## InGaO3 (R3c)
GGA-PBE results
mh* (harmonic average over directions): 1.574 m_0